Calculated properties

ScInN2 (C2/c) by PBE => hole mass (harmonic mean over directions) 0.711 m_e, energy relative to the C2/m order -1.904 meV/atom
Hf3SnO8 (P-43m) by PBEsol => volume 10.9 Å³/atom
Zr4AgCu (C2/m), +1.5% (010) biaxial strain by PBEsol => volume 20.0 Å³/atom
Au5Sb (R32) by PBEsol => volume 18.1 Å³/atom
spinel Lu2MnS4, [110] axis strained by +1.5%, remaining dimensions unchanged by PET-OMat-S+D3(BJ) (machine-learned potential) => energy relative to the unstrained cell 1.693 meV/atom, uniaxial stress, positive in tension 1.619 GPa
titanium monosilicide (Cmmm), under uniaxial strain of -2% in the [001] direction by r2SCAN+rVV10 => density of states within about 0.2 eV of the Fermi level 0.516 states/eV per atom, energy relative to the unstrained cell 3.983 meV/atom, uniaxial stress, positive in tension -4.310 GPa
InGaSSe (P-6m2), -0.75% (0001) biaxial strain by r2SCAN+D4 => volume 25.3 Å³/atom
rhombohedral aluminium carbide (R-3m), +3% (0001) biaxial strain by SCAN => theoretical band gap 1.57 eV; vs experiment: unstrained Al4C3 (R-3m): band gap 2.0 eV (approximate value)
Ba3ZrTi2O9 (Pmm2), +2.25% shear strain between [010] and [100] by rigid-ion Morse (force field) (remark: doubtful) => energy relative to the unstrained cell 2.349 meV/atom, shear stress 2.473 GPa
ScAlP2 (P3m1), at 4 GPa by r2SCAN => volume 22.2 Å³/atom
Ga2NP (P3m1) by MACE-MPA-0 (machine-learned potential) => volume 16.1 Å³/atom
In4As3Sb (Amm2) by vdW-DF-C09 => energy of formation -0.13 eV/atom